MnIr4 (I4/m, tetragonal) (ion: Ir, by: vacancy, directions: 1) was studied in a learned potential (on structures that it relaxed and DFT didn't), where its migration barrier for Ir by vacancies along the easiest path, by a learned potential equals 2.24 eV.